crystal & symmetry & system & method & average nearest-neighbour interatomic distance [Å] & film thickness measured between the outermost atomic centers [Å] & min. internuclear distance [Å] \\
\hline
MgGa$_{3}$(111) surface & Pm$\bar{3}$m & 7.2 Å thin film & DFT-r2SCAN & 2.922 & 4.940 & 2.919 \\
Fe$_{2}$Co$_{3}$Pt$_{4}$(001) surface & C2/m & 15.0 Å thin film & DFT-PBEsol & 2.518 & 13.73 & 2.452 \\
HfNb$_{2}$Ge(001) surface & Cmcm & 4.1 Å thin film & DFT-r2SCAN & 2.681 & 2.363 & 2.622 \\
PtNi$_{2}$(100) surface & C2/m & 3.9 Å thin film & DFT-r2SCAN & 2.471 & 2.461 & 2.430 \\